Simulation summary

Q: What does SCAN+rVV10 give for Cd$_2$HgS$_2$Se (Imm2)?
A: The m$_e$* is 0.07 m_0.

Task: estimate the r²SCAN result for PbCd$_3$Se$_3$Te (Pmm2).
Answer: softest optical mode frequency at q = 0 (negative if unstable) 22.01 cm^-1, average high-frequency dielectric constant 6.802 and isotropically averaged refractive index n(λ → ∞) 2.608